Simulation summary

| compound | symmetry | system | theory | remark | result |
|---|---|---|---|---|---|
| Ti3VZnAlC2 | Cm | - | DFT (r2SCAN) | - | volume 13.2 Å³/atom |
| NiAs-type ScTe | P63/mmc | Pb substituting for Sc, 1 in 24 | OFR2 | doubtful: it includes the strain energy of another functional's geometry | substitution energy 2.70 eV |
| Rb2Co2NiS4 (rubidium cobalt nickel sulfide) | Fmmm | neutral Ni_{Co}, relative to the pure elements, supercell of 36 atoms | vdW-DF2 | doubtful: it includes the strain energy of another functional's geometry | defect formation energy -0.09 eV |
| Mo5Ag2 intermetallic | I4/mmm | Cu_{Ag}, on 1 of 10 sublattice sites | hybrid DFT (HSE06) | doubtful: the cells may differ in a second way, such as a distortion that only some of them made, so their differences needn't come from the stated change | substitution energy -0.81 eV |
| K2CuNbSe4 | Fddd | (010) surface, 16.7 Å film | HISS | - | electron affinity 3.26 eV |
| Mg4PbP2As2 | P4/mmm | neutral Pb_{i}, 36-atom host supercell | r2SCAN+rVV10 | - | density of states within about 0.4 eV of the Fermi level 0.397 states/eV per atom |
| MgNi6P4 (magnesium nickel phosphide) | P-6m2 | - | DFT-LDA | - | density of states within about 0.4 eV of the Fermi level 0.515 states/eV per atom |
| SrTa4O11 | P6322 | Ge substituting for O (site 3 of 3), 1 in 22 | optB86b-vdW | doubtful: it includes the strain energy of another functional's geometry | substitution energy 7.76 eV |
| RhPd4Ni4 intermetallic | I4/mmm | - | DFT (PBEsol) | - | transverse speed of sound in a polycrystal 2.786 km/s; elastic Debye temperature 397.4 K |
| CuClI | P-1 | (100) facet, 8.1 Å thick film | HISS | - | density of states within about 0.2 eV of the Fermi level 0.727 states/eV per atom |
| Ni5Sn7 | I4mm | Bi substituting for Sn (site 3 of 3), 1 in 21 | DFT (PBEsol) | - | density of states within about 0.4 eV of the Fermi level 0.471 states/eV per atom |
| ScZrNi2 intermetallic | Fm-3m | (110) facet, 6.7 Å thick film | DFT (r2SCAN) | - | density of states within about 0.2 eV of the Fermi level 0.698 states/eV per atom |
| RhPt5 intermetallic | Cmmm | - | PET-MAD-S 1.6 (machine-learned potential) | without LO-TO splitting | top optical phonon 190 cm-1 |
| WMo2SnS8 (tungsten molybdenum tin sulfide) | Pm | - | rev-vdW-DF2 | - | volume 19.3 Å³/atom |
| HfMoO4 | I41/amd | neutral Mo-on-Hf antisite, 24-atom cell | DFT (PBEsol) | - | net spin moment of the cell 10 μB; largest spin moment on one atom 1.402 μB |
| Ba8Au2P | C2/m | (100) surface, 13.2 Å film | DFT (r2SCAN) | - | mean distance to the nearest neighbour 3.186 Å; distance between the film's outermost nuclei 10.95 Å; shortest distance between two atoms 3.026 Å |